r²SCAN gives Bi substituting for Sr (Bi_Sr) in Ruddlesden-Popper Sr2TiO4 (site fraction 1/10) (remark: doubtful) a net spin moment of the cell of 0.124 μB and a largest spin moment on one atom of 0.025 μB.

HISS gives the Cd4HgS4Te (010) surface in Cm, monoclinic (film 4.2 angstroms in thickness) a calculated smallest direct gap of 3.147 eV.

r²SCAN gives Ga substituting for In (Ga_In) (next to 4 As) in In5AlP4As2 in P-4m2, tetragonal (site fraction 1/20) a lattice constant a of 4.158 Å, a lattice constant c of 17.64 Å, a mean distance from the doped site to its 4 nearest neighbours of 2.470 Å and a change in volume per atom of -0.925 %.

HSE predicts that the (100) surface of Na3TaS4 in I-42m (6.2 Å film) has an ionization potential of 6.05 eV.

r²SCAN+rVV10 gives Fe substituting for Mn in CoMnO3 in R-3 (1 in 8) a net spin moment of the cell of 1 μB and a largest spin moment on one atom of 3.823 μB.

TM gives Li5PbNb2O8 in P2, monoclinic (large pair separation) (remark: doubtful: it includes the strain energy of another functional's geometry) an interaction energy of the pair (negative for attraction) of -0.628 eV.

optPBE-vdW predicts that Te substituting for S (Te_S) in Ta2NbIn2S6 in C2, monoclinic (site fraction 1/18) has a density of states within about 0.4 eV of the Fermi level of 0.283 states/eV per atom.

HSE12s predicts that the (10-10) surface of MnAl5 in P-62m (4.0 Å film) has a calculated band gap of 0.00 eV.

PET-OMat-S+D3(BJ) (machine-learned potential) gives Ca substituting for Sr (Ca_Sr) (4-fold site) in SrHfO3 in Cmcm, orthorhombic (site fraction 1/8) a substitution energy of 0.12 eV.

HISS+SOC gives Ti substituting for Zr (13-fold site) in Fe2Zr3Si4 in C2/m (1 in 9) a density of states within about 0.4 eV of the Fermi level of 0.295 states/eV per atom.

HSE predicts that In substituting for Si (In_Si) in Zr2Ti2GeSi in P4mm, tetragonal (site fraction 1/4) has a substitution energy of 2.34 eV.

DFT-LDA gives the Y6PSe3S2 (010) surface in C2/m, monoclinic (film 17.7 angstroms in thickness) a work function of 2.98 eV.

PBEsol+DMFT gives neutral C on the N site (C_N) in a sheet of NiCuC4N4 (supercell of 20 atoms) a largest lasting moment of a d shell in the paramagnet of 0.636 μB and a largest instantaneous moment of a d shell of 0.836 μB.

HSE predicts that the K4PdAs2 (0001) surface in R-3m, rhombohedral (film 9.2 angstroms in thickness) (remark: doubtful: it includes the strain energy of another functional's geometry) has a surface energy of 0.15 J/m².

vdW-DF2 predicts that LaZn5Ga7 in C2, monoclinic (remark: doubtful) has a density of states within about 0.4 eV of the Fermi level of 0.365 states/eV per atom.

HSE predicts that the Au6Ag2In (010) surface in C2/m, monoclinic (film 8.3 angstroms in thickness) (remark: doubtful) has a density of states within about 0.2 eV of the Fermi level of 0.286 states/eV per atom.